Computed values

At the r²SCAN+rVV10 level, the band of the Si-O stretch of O bonded to Hf and Si (mixed with the motion of the slab's own bonds; one mode per cell) at the reacting site after the step O-H* + Hf(MeCp)2Me(OMe) → O-Hf(MeCp)2(OMe)* + CH4 on α-cristobalite SiO2(101) with a single-silanol density of 4.9 nm⁻² (1.6 nm² per periodic cell) (remark: such values missed their lab check in r2SCAN+rVV10; the product may have lower forms) shows a harmonic wavenumber of 1030 cm-1.

According to HSE06, wurtzite Al0.83Sc0.17N with Ga on 33.3% of the cation sites (stress-free, one quasi-random Al24Ga16Sc8N48 cell) has a static permittivity perpendicular to c (at fixed strain) of 9.04 and a static permittivity along c (at fixed strain) of 10.93.